Computed values

r²SCAN gives the (100) surface of Rh3Pt4As4P10 (P21/c) (slab: large) a H adsorption energy (r2SCAN) of -0.46 eV, a S adsorption energy (r2SCAN) of -0.05 eV and a r²SCAN adsorption energy difference ΔE_H* − ΔE_S* of -0.42 eV.

HSE gives RhAlGa2O6 (P21/m) a formation energy of -1.98 eV/atom.

r²SCAN gives SnGe (F-43m) a calculated bandgap energy of 0.00 eV.

r²SCAN+rVV10 gives a V4Sr7O17(11-26) slab (R-3m) (remark: perhaps lowered by a distortion) a γ_surf of 0.76 J m⁻².

r²SCAN predicts that a PtNi2Te2(001) slab (P21/m) (slab: large) has a F adsorption energy (r2SCAN) of 0.74 eV.

r²SCANh gives AuZn26O27 (I4/mmm) (remark: the magnetic order is undecided) a highest magnetic moment on any atom of 0.50 Bohr magnetons and a magnetisation μ0M of 0.02 T.

r²SCAN predicts that Si15O8N14 (Cc) has a density ρ of 2.80 g/cc, an energy above the convex hull of competing phases of 22 meV atom⁻¹ and a crystal binding energy relative to isolated atoms of 6.13 eV/atom.

r²SCAN+rVV10 predicts that U3V2O23Se3 (C2) has a G of 16 GPa and a Young's modulus (Y) of 39 GPa.

HSE gives MgZnSnIrSbO8 (P21) a formation energy of -1.55 eV/atom.

r²SCANh gives Sn7Zn16PbO32 (C2/m) a calculated bandgap energy of 2.33 eV.

band alignment (HSE06, as a correction to r²SCAN+rVV10) gives a TiBiLiO4(100) slab (P21/c) (against: CdTe) an E_CBM − E_CBM(CdTe) for the most stable facet in HSE06 of 2.66 eV, a hole barrier height Φh from CdTe (HSE06, most stable facet) of -0.65 eV and a lowest carrier injection barrier from CdTe calculated with the HSE06 hybrid functional of -0.65 eV.

r²SCAN predicts that TiMg4O5 (I4/mmm) has a total magnetic moment per atom of 0.00 μB/atom.

r²SCAN predicts that Sn2RuSc3LaSr (P4mm) has a cell volume per atom of 26.9 Å³/atom.

HSE06 with spin-orbit coupling where it matters, averaged at 300 K, over all directions gives ordered Mg0.5Cd0.5Te (I-42d) a direction-averaged hole mass from HSE06 of 0.70 m₀.

r²SCAN gives ZnCo2Mo (Fm-3m) a formation energy of 0.04 eV/atom.

r²SCAN gives the (100) surface of PtCu2Be9 (P-4m2) a γ_surf of 2.23 J m⁻².

r²SCAN gives a NiFe3Zr2(11-22) slab (P63/mmc) an E_vac − EF of 3.83 eV.

r²SCAN gives Ti9O2N8 (C2/m) a density ρ of 5.09 g/cc, an energy above the convex hull of competing phases of 26 meV atom⁻¹, a crystal binding energy relative to isolated atoms of 6.67 eV/atom and a DOS at the Fermi level of 0.39 per eV per atom.

r²SCAN+rVV10 gives Hf8C4N3 (C2/m) a G of 174 GPa and a Young's modulus (Y) of 421 GPa.

r²SCAN+rVV10 gives ReTeS (F-43m) (elements: metals) (remark: another defect is cheaper) an energy cost of the most favourable interchange of two atoms of different species of 7.57 eV.

r²SCAN predicts that a MnWZr(101) slab (Imma) has an E_vac − EF of 3.20 eV.

r²SCAN predicts that Nb5TiGe6Sb5Te (P4mm) has a total magnetic moment per atom of 0.00 μB/atom.

r²SCAN+rVV10 predicts that Zr5TlB8Bi (P3m1) has a total magnetic moment per atom of 0.00 μB/atom.

r²SCAN gives ThZrO4 (P21) a density ρ of 8.10 g/cc, an energy above the convex hull of competing phases of 108 meV atom⁻¹ and a crystal binding energy relative to isolated atoms of 7.67 eV/atom.

GGA-PBEsol gives CrTa6TiP8 (Cmm2) a G of 122 GPa and a Young's modulus (Y) of 306 GPa.

r²SCAN predicts that DyPdIn (P-62m) (remark: 4f moments left out) has a total magnetic moment per atom of 0.00 μB/atom.

HSE06+D3 gives diphosphorus triselenide (P21/c) a calculated bandgap energy of 2.23 eV.

r²SCAN gives Ru5WSc2B2 (P4/mbm) an incompressibility of 254 GPa.

r²SCAN gives Zr4O6(OH)4·H2O (C2/c) a G of 51 GPa and a Young's modulus (Y) of 127 GPa.

derived from HSE06, and from the study of self-trapping (r²SCAN, with the carrier's self-interaction removed), with any spin-orbit correction predicts that ordered Zn2Ga0.5Al2.5S6 (P1) has a calculated band gap (including any spin-orbit correction) minus the self-trapped hole level depth of 1.70 eV.

r²SCAN gives NaSr2O6 (P42/mnm) (remark: the magnetic order is undecided) a total magnetic moment per atom of 0.11 μB/atom.

r²SCAN gives a FeBaO3(111) slab (I4/mmm) a γ_surf of 0.82 J m⁻².